| Compound | Case | Method | Remark | Energy of the heaped or upright form less the flat-lying form [eV] |
|---|---|---|---|---|
| a 2-atom Pt cluster on bare α-Al2O3(0001) | unreacted with the surface | r2SCAN+rVV10 | this method missed its lab check; the flat form isn't level | 0.73 |
| Au_4 on the (101) face of α-cristobalite SiO$_{2}$, single silanol number 4.9 OH/nm² | unreacted with the surface | HSE06+D3(BJ)//r2SCAN+rVV10 | the same calculation in r2SCAN+rVV10 missed its lab check; may include a change of the surface itself | -0.21 |
| 4-atom Cu cluster on bare hexagonal La2O3(0001) | unreacted with the surface | r2SCAN+rVV10 | this method missed its lab check | 0.34 |
| Rh_3 adsorbed on the (2×2) O(hcp)/Ru(0001) surface at 0.25 ML O coverage | unreacted with the surface | RPBE | the same calculation in r2SCAN+rVV10 missed its lab check; rests on an intact structure that is metastable against reacting with the surface | 1.57 |